Calculated properties

According to r2SCAN, La2O2Te (P-3m1) (remark: without LO-TO splitting) has a highest optical phonon frequency at Γ of 388 cm^-1.
According to r2SCAN, Al3 La1 Y1 Zn1 (#160) has a D_calc of 4.95 g/cm^3, a formation energy with respect to competing phases of 39 meV per atom, an energy of cohesion of 3.88 eV atom⁻¹ and a total DOS at the Fermi energy of 0.55 per eV per atom.